Calculated properties

* silicon dangling bond back-bonded to three N atoms with an O atom added, near the interface of Si3N4 on the polar faces of Al0.25Ga0.75N, Al0.25Ga0.75N(000-1)/a-Si3N4, N face, interface 2, distance 1.0 Å into a-Si3N4: DFT-HSE06 (remark: one site in one model; a metastable level; a lower structure may be missing; the passivant also bonds to other atoms; this method missed its lab check) (0/-1) charge transition level above the VBM of Al0.25Ga0.75N 1.09 eV
* AlN in F-43m, no. 216, magnesium replacing aluminum at the intrinsic stacking fault on the (111) plane, net charge -1 e: PBEsol on rescaled r2SCAN geometries (VASP) (remark: not checked against measurements; uncertain by about 0.02 eV from the potential step across the fault) dopant segregation energy at the site closest to the fault plane, taken from the side of the polar fault with the lower dopant energy, negative values meaning segregation is favored 0.258 eV, minimum segregation energy over sites near the planar fault, for the side of the polar fault on which the defect has the lower energy, negative if bound to the fault -0.013 eV